First-principles data

Q: What does r2SCAN meta-GGA give for wurtzite BAs (space group P63mc)?
A: The conduction-band effective mass is 0.31 m_e.

Q: What does DFT (PBE) give for Mg2ScTaO6 (space group Pmm2, #25)?
A: The conduction-band effective mass is 0.48 m_e.